rev-vdW-DF2 gives the Co(cyclo[CCHCHCHCH])(CO)2 surface species on (0001)-oriented cobalt (remark: some starts fell apart, so it may be short-lived) a shortest Co(adsorbate)–Co(surface) bond length of 2.35 Å, a minimum adsorbate–surface C–Co distance of 1.84 Å, a r_max(Co–C), adsorbate-internal bonds of 1.90 Å, a longest C-C bond length in the adsorbate of 1.48 Å, a r(Co–O) within the adsorbate of 2.00 Å and a r_max(C–O), adsorbate-internal bonds of 1.25 Å.